Formula, System, Method, Remark, "EB(N 1s) (adsorbate-free surface E_vac = 0, calibrated to one experimental line) [eV]", N 1s binding energy shift relative to the substrate peak [eV]
β-Si3N4 (0001) with surface densities of 6.0 nm⁻² for NH2 and 6.0 nm⁻² for NH, "surface N atom (bonded to H and Si, and to Si of the adsorbate; donating an H bond to N; level with the adsorbate-free surface's top heavy atom) beside the adsorbed product of the step N-SiHCl2* + NH3 → N-SiHCl(NH2)* + HCl (earlier: SiHCl3 binds at N-H and loses Cl as HCl), adsorbed at an areal density of 0.67/nm²", PBEsol ΔSCF on r2SCAN+rVV10 geometries, "its lab check passed, but had no case like this; the product may have lower forms", 401.61, 1.06